{"compound": "As4 Mg3 Sb2", "space_group": "P-43m, No. 215", "method": "rVV10", "theoretical energy gap [eV]": 0.00}